First-principles data

* α-diboron trioxide [P3121]: r2SCAN+rVV10 density 2.60 g/cm³, energy above competing phases -1297 meV/atom, cohesive energy 6.81 eV/atom; vs experimental value: density = 2.56 g/cm³ (B2O3-I (hexagonal)), cohesive energy = 6.4718 eV per atom (hexagonal, 0 K)
* Ag16Ca7CuSe16 [Cm]: HSEsol density 6.20 g/cm³, energy above competing phases 28 meV/atom
* Ag2Ga2S3Te [C2]: r2SCAN+rVV10 density 5.19 g/cm³, energy above competing phases 24 meV/atom, cohesive energy 3.54 eV/atom
* BaO6SrWZn [I-4]: r2SCAN meta-GGA density 7.28 g/cm³, cohesive energy 5.71 eV/atom